Computed values

We ran DFT (PBEsol) on O10Ta3V [#6] (under biaxial strain of +1.6% in the (001) plane) and found that its longest distance from Ta to its first shell of neighbours is 2.211 Å and its strain normal to the (001) plane is -1.323 %.

When ordered Hf0.5Ti0.5Ge [#51] is calculated with PET-OMAD-S (machine-learned potential), the shear modulus (Hill average) is 46.63 GPa and the Young's modulus (Hill average) is 124.1 GPa.

We ran HSE06@PBE on 2H-Se2W [#194] and found that its computed band gap is 1.4 eV. As measured, it has a band gap of 1.2 eV (indirect).

When Bi2O7Ru2 [#227] (under biaxial strain of -1.5% in the (110) plane) is calculated with MACE-MPA-0+D3(BJ) (machine-learned potential), the volume is 12 Å³/atom.

We ran HSE06@PBE on ordered Hf0.5Zr0.5O2 [#4] and found that its computed smallest direct gap is 5.703 eV.

We ran HSE06@PBE on TaSbO5 [I4mm] (at 8 GPa) and found that its computed smallest direct gap is 3.975 eV.

When 2H-WTe2 [P63/mmc] is calculated with HSE06 hybrid DFT, the computed smallest direct gap is 1.504 eV.

When AgGeMgZn [#216] is calculated with SevenNet-l3i5 (machine-learned potential), the lowest optical phonon at the zone centre (negative if imaginary) is 80.47 cm⁻¹.